Calculated properties

[DFT (LDA)] AlCl3, substitutional Pb on the Al site in a sheet, 1 in 8: ionization potential = 7.0 eV